Simulation summary

formula, system, theory, nearest-neighbour P–Ru spacing (minimum) [Å], nearest-neighbour P–Al spacing (minimum) [Å], net atomic charge of the P solute from Bader analysis [e], "grain boundary expansion relative to the clean boundary, measured along the boundary normal [Å]"
RuAl (CsCl prototype) with Ru replaced by P at the Σ5 [001](310) STGB, 1.18 solute atoms per nm², r2SCAN, 2.25, 2.38, -0.78, 0.06